First-principles data

With r2SCAN+D4, we obtain for CdIBr in Pmmn, No. 59 a total magnetic moment per atom of 0.00 Bohr magnetons per atom.
With optB86b-vdW, we obtain for Sn(NH2)I in Immm, No. 71 a total magnetic moment per atom of 0.00 Bohr magnetons per atom.
Calculations on LiSrBi2Br in Cmcm with r2SCAN+rVV10 yield a total magnetic moment per atom of 0.00 Bohr magnetons per atom.
Calculations on Cs2S2O5 in P21/m with r2SCAN+rVV10 yield a total magnetic moment per atom of 0.00 Bohr magnetons per atom.
Calculations on Ba10V6O25 in P-6 with r²SCAN yield a total magnetic moment per atom of 0.00 Bohr magnetons per atom.
With r²SCAN, we obtain for PtSiS in P213, No. 198 a total magnetic moment per atom of 0.00 Bohr magnetons per atom.
With r²SCAN, we obtain for CsGeBr3 in Cmc21, No. 36 a total magnetic moment per atom of 0.00 Bohr magnetons per atom.
With r²SCAN, we obtain for LiGeON in Pnma, No. 62 a total magnetic moment per atom of 0.00 Bohr magnetons per atom.
With r2SCAN+rVV10, we obtain for Cu2ZnSnSe4 in Pmm2 a total magnetic moment per atom of 0.00 Bohr magnetons per atom.
Calculations on NaLi2H3 in Cmc21, No. 36 with r²SCAN yield a total magnetic moment per atom of 0.00 Bohr magnetons per atom.
With r²SCAN, we obtain for Th2N2Te in P-3m1, No. 164 a total magnetic moment per atom of 0.00 Bohr magnetons per atom.
Calculations on Na2MgGeS4 in Pc with r2SCAN+rVV10 yield a total magnetic moment per atom of 0.00 Bohr magnetons per atom.
Calculations on RaHgTeS in Cmc21, No. 36 with vdW-DF-cx yield a total magnetic moment per atom of 0.00 Bohr magnetons per atom.
Calculations on WO2Cl2·H2O in Pmn21, No. 31 with r2SCAN+rVV10 yield a total magnetic moment per atom of 0.00 Bohr magnetons per atom.
Calculations on Hg2SnF6 in C2/m, No. 12 with r2SCAN+rVV10 yield a total magnetic moment per atom of 0.00 Bohr magnetons per atom.
With r²SCAN, we obtain for PaBC in Cmcm, No. 63 a total magnetic moment per atom of 0.00 Bohr magnetons per atom.
With r²SCAN, we obtain for ThIrSe in P4/nmm, No. 129 a total magnetic moment per atom of 0.00 Bohr magnetons per atom.
With r²SCAN, we obtain for TbHgPb in P-62m (remark: 4f moments left out) a total magnetic moment per atom of 0.00 Bohr magnetons per atom.
With r²SCAN, we obtain for MgMn2Bi2 in P-3m1 a total magnetic moment per atom of 0.00 Bohr magnetons per atom.
With r2SCAN+rVV10, we obtain for BaMn2Sb2 in P-3m1 a total magnetic moment per atom of 0.00 Bohr magnetons per atom.
Calculations on K2VOF5 in I4mm, No. 107 with r²SCAN yield a total magnetic moment per atom of 0.00 Bohr magnetons per atom.
With r²SCAN, we obtain for body-centered cubic Al a total magnetic moment per atom of 0.00 Bohr magnetons per atom.
With r²SCAN, we obtain for Na2AuN3 in I4/mmm, No. 139 a total magnetic moment per atom of 0.00 Bohr magnetons per atom.
With HSE06+D3, we obtain for Cu7Ga11S20 in P222, No. 16 a total magnetic moment per atom of 0.00 Bohr magnetons per atom.
With r²SCAN, we obtain for CuAl2P5 in Pmn21, No. 31 a total magnetic moment per atom of 0.00 Bohr magnetons per atom.
With r²SCAN, we obtain for K2Na2BaSb2 in R-3m a total magnetic moment per atom of 0.00 Bohr magnetons per atom.
With r²SCAN, we obtain for trigonal LaSc3(BO3)4 a total magnetic moment per atom of 0.00 Bohr magnetons per atom.
With r²SCAN, we obtain for LaBiWO6 in Pc, No. 7 a total magnetic moment per atom of 0.00 Bohr magnetons per atom.
Calculations on Sr2CdZn3 in P-6m2, No. 187 with PBEsol yield a total magnetic moment per atom of 0.00 Bohr magnetons per atom.
With r2SCAN+D4, we obtain for Pt2GaRhTe2 in R3m, No. 160 a total magnetic moment per atom of 0.00 Bohr magnetons per atom.
Calculations on AgAlS2 in Ibam, No. 72 with r2SCAN+D4 yield a total magnetic moment per atom of 0.00 Bohr magnetons per atom.
Calculations on K3Co(OH)6 in R-3c, No. 167 with r2SCAN+rVV10 yield a total magnetic moment per atom of 0.00 Bohr magnetons per atom.